Computed values

We ran r2SCAN+rVV10 on polar orthorhombic ZrO2 (space group Pca2_1) with 6.25% of the cations replaced by La and 6.25% by Ta (clamped to the polar phase's (001) plane at -2% biaxial strain, in its own lowest orientation, one quasi-random Zr28La2Ta2O64 cell) (remark: not checked against measurements) and found that its energy relative to the polar orthorhombic Pca2_1 film is -22.2 meV per formula unit.
We ran DFT (r2SCAN) on tetragonal (P42/nmc) Hf0.5Zr0.5O2 with Sr on 3.12% of the cation sites and compensating vacancies on 1.56% of the O sites (clamped to the polar phase's (001) plane at -2% biaxial strain, in its own lowest orientation, one quasi-random Zr16Hf15SrO63 cell) (remark: the same calculation in r2SCAN+rVV10 missed its lab check; the tetragonal cell has distorted in this method) and found that its energy relative to the polar orthorhombic Pca2_1 film is 32.7 meV per formula unit.